r²SCAN run on Rh2MnAl (Fm-3m) finished: g(E_F) = 0.47 per eV per atom
r²SCAN run on ZrPd8In2 (C2/m) finished: g(E_F) = 0.45 per eV per atom
r²SCAN run on Cr4Ir5Zn (P4/mmm) finished: g(E_F) = 0.96 per eV per atom
r²SCAN run on UCu4Al8 (I4/mmm) finished: g(E_F) = 0.26 per eV per atom
r²SCAN run on Yb3Pd4 (R-3) finished: g(E_F) = 2.14 per eV per atom
r²SCAN run on V8Zn2C3N3 (P-3m1) finished: g(E_F) = 0.38 per eV per atom
r²SCAN run on VH2 (vanadium dihydride) (I4/mmm) finished: g(E_F) = 0.41 per eV per atom
r2SCAN+U run on Cr2MoF8 (C2/m) finished: g(E_F) = 0.095 per eV per atom
r²SCAN run on Y2Sc5Ir3 (Cmc21) finished: g(E_F) = 1.01 per eV per atom
r²SCAN run on LaAu4In2 (I4/mmm) finished: g(E_F) = 0.29 per eV per atom
r²SCAN run on Ti6PdGe (Pm-3) finished: g(E_F) = 1.07 per eV per atom
r²SCAN run on CaPtIn5 (P4/mmm) finished: g(E_F) = 0.33 per eV per atom
r²SCAN run on HfRhAl (Pnma) finished: g(E_F) = 0.37 per eV per atom
r2SCAN+rVV10 run on AgNb2S4 (P3m1) finished: g(E_F) = 0.39 per eV per atom
r²SCAN run on W2Ir5Pd (Amm2) finished: g(E_F) = 0.56 per eV per atom
r²SCAN run on Ce2Rh3Be (R-3m) finished: g(E_F) = 0.76 per eV per atom
r²SCAN run on CuGa6 (Cmcm) finished: g(E_F) = 0.35 per eV per atom
r²SCAN run on Ca5Zn4 (C2/m) finished: g(E_F) = 0.77 per eV per atom
r²SCAN run on MgTaN2 (I41/amd) finished: g(E_F) = 0.20 per eV per atom
r²SCAN run on Hf3Pt12Zn (P4/mmm) finished: g(E_F) = 0.42 per eV per atom
r²SCAN run on CaLaNi2Pt6B2 (Cmmm) finished: g(E_F) = 0.45 per eV per atom
r²SCAN run on Ca2Ir4SnGe3 (P-4m2) finished: g(E_F) = 0.40 per eV per atom
r2SCAN+rVV10 run on Au2UI8 (P-1) finished: g(E_F) = 0.092 per eV per atom
r²SCAN run on Zr2V3Ru (P63/mmc) finished: g(E_F) = 0.74 per eV per atom
r²SCAN run on Sc3Co2Ag (P4/mmm) finished: g(E_F) = 0.41 per eV per atom
r²SCAN run on TiCuAl (Cmcm) finished: g(E_F) = 0.48 per eV per atom
r²SCAN run on Ca6MgAl (I4/mmm) finished: g(E_F) = 0.80 per eV per atom
r²SCAN run on SrAuGa2Ge (Imm2) finished: g(E_F) = 0.32 per eV per atom
r²SCAN run on Y3Cu4Zn2 (C2/m) finished: g(E_F) = 0.75 per eV per atom
r2SCAN+rVV10 run on FrLuCuS3 (Cmcm) finished: g(E_F) = 0.51 per eV per atom
r²SCAN run on Y5Sc4Al4 (C2/m) finished: g(E_F) = 0.78 per eV per atom
r²SCAN run on Sc3Co2 (P-3m1) finished: g(E_F) = 0.65 per eV per atom